DFT (r2SCAN) run on Sc4CuGa (Cm) finished: ΔH_f = -0.31 eV atom⁻¹
DFT (r2SCAN) run on Sc₂MgIn (Cmcm) finished: ΔH_f = -0.36 eV atom⁻¹
DFT (r2SCAN) run on K₅Np₃O₁₂ (P-62m) finished: ΔH_f = -2.67 eV atom⁻¹
DFT (r2SCAN) run on CsK₂CuO₂ (I4/mmm) finished: ΔH_f = -1.18 eV atom⁻¹
r2SCAN+rVV10 run on CsBiSeS (R3m) finished: ΔH_f = -0.93 eV atom⁻¹
r2SCAN+U run on NaPb₂VF₈ (P-1) finished: ΔH_f = -2.83 eV atom⁻¹
DFT (r2SCAN) run on LiCa₂Rh₂ (Immm) finished: ΔH_f = -0.33 eV atom⁻¹
DFT (r2SCAN) run on Ti2PdAuAl2 (P-6m2) finished: ΔH_f = -0.62 eV atom⁻¹
DFT (r2SCAN) run on LiGeS (P-3m1) finished: ΔH_f = -0.85 eV atom⁻¹
DFT (r2SCAN) run on Sm₂GeB₂O₈ (Pbcn) finished: ΔH_f = -3.00 eV atom⁻¹
DFT (r2SCAN) run on MgFeGe (Pnma) finished: ΔH_f = -0.10 eV atom⁻¹
r2SCAN+rVV10 run on C8H6IN3 (Pna21) finished: ΔH_f = 0.12 eV atom⁻¹
r2SCAN+rVV10 run on BaPdSe₂ (Cmcm) finished: ΔH_f = -1.35 eV atom⁻¹
DFT (r2SCAN) run on LaMgNi2 (Pnma) finished: ΔH_f = -0.20 eV atom⁻¹
DFT (r2SCAN) run on ZrPt₉Sn₂ (P4/mmm) finished: ΔH_f = -0.64 eV atom⁻¹
DFT (r2SCAN) run on HfFe₆P₄ (P-6m2) finished: ΔH_f = -0.51 eV atom⁻¹
DFT (r2SCAN) run on Rh₄Sn₃Bi (Pm) finished: ΔH_f = -0.42 eV atom⁻¹
DFT (r2SCAN) run on TlAgMoO₄ (P2₁/m) finished: ΔH_f = -1.45 eV atom⁻¹
DFT (r2SCAN) run on BaY₂Ni₄Ga₂ (C2/m) finished: ΔH_f = -0.42 eV atom⁻¹
r2SCAN+rVV10 run on C₅H₁₀Cl₄N₃O₂P₃ (P-1) finished: ΔH_f = -0.52 eV atom⁻¹
r2SCAN+U run on Li₃TiV₂O₆ (P-1) finished: ΔH_f = -2.62 eV atom⁻¹
DFT (r2SCAN) run on Sc₄OsCl₄ (C2/c) finished: ΔH_f = -1.70 eV atom⁻¹
DFT (r2SCAN) run on Ti₇In₅ (C2/m) finished: ΔH_f = -0.15 eV atom⁻¹
DFT (r2SCAN) run on SmPd₃S₄ (Pm-3n) finished: ΔH_f = -1.07 eV atom⁻¹